Crystal & Space group & Case & Theory & Remark & Result \\
\hline
Na$_{2}$PdCrF$_{7}$ & Imma & - & DFT-PBEsol & doubtful: the cells may be in different spin or electronic states, so their differences needn't come from the stated change & hole eff. mass (directional harmonic avg.) 5.661 mₑ \\
Cs$_{2}$ScCoBr$_{6}$ & P$\bar{3}$m1 & - & DFT-r2SCAN & doubtful & hole eff. mass (directional harmonic avg.) 1.857 mₑ \\
Hf2Co2Pt2ZnAl & P-4m2 & Cu substituting for Zn, 1 in 4 & DFT-PBEsol & doubtful & total magnetic moment per cell 9.093 Bohr magnetons \\
Sc$_{5}$RuPd$_{4}$ & P4/mmm & - & PET-OMat-S (machine-learned potential) & - & G$_{Hill}$ 40.95 GPa; modulus of elasticity (Hill average) 109.7 GPa; elastic constant C$_{11}$ 168.8 GPa; elastic constant C$_{12}$ 81.49 GPa; elastic constant C$_{13}$ 93.40 GPa; elastic constant C$_{33}$ 148.2 GPa \\
CuGeAsS & R3m & (11$\bar{2}$0) facet, t$_{film}$ = 3.8 Å & DFT-r2SCAN & - & theoretical smallest valence-to-conduction band gap at the same k-point 1.258 eV \\
YNi2Zn3 & P6/mmm & neutral Zn-on-Y antisite, 36-atom cell, from the pure elements & DFT-r2SCAN & - & formation energy E$_{f}$ 2.63 eV \\
MgZn$_{3}$Se$_{3}$Te & P3m1 & neutral tellurium-on-selenium antisite (next to 1 Mg and 3 Zn), supercell size: 32 atoms & DFT-HSE06 & - & avg. 1NN radial relaxation around the defect (+ outward, − inward) 0.126 Å; largest displacement of a host atom 0.208 Å \\
NbVO$_{5}$ & Pnma & substitutional gallium impurity at the vanadium site, substitution level 1/4 & DFT-HSE06 & doubtful & theoretical largest energy gap near the Fermi level 1.971 eV; total magnetic moment per cell 2 Bohr magnetons \\
CdSnZn$_{2}$Te$_{4}$ & C2/m & (100) facet, t$_{film}$ = 13.7 Å & DFT-PBEsol & - & density of states within about 0.2 eV of the Fermi energy 0.164 states/eV per atom \\
wurtzite-derived magnesium germanium nitride & - & substitutional tungsten impurity at the magnesium site, substitution level 1/8 & PBEsol0 & doubtful: differences from other cells or methods may come from unequal k-meshes, smearings or other settings & largest atomic spin magnetic moment 0.863 Bohr magnetons \\
CsGaH$_{4}$ & Pnma & (100) facet, t$_{film}$ = 9.9 Å & vdW-DF-cx & - & ionization energy 5.93 eV \\
Mg6Y2Zr & P6/mmm & neutral H interstitial, 27-atom cell & DFT (LDA) & - & density of states within about 0.4 eV of the Fermi energy 0.745 states/eV per atom \\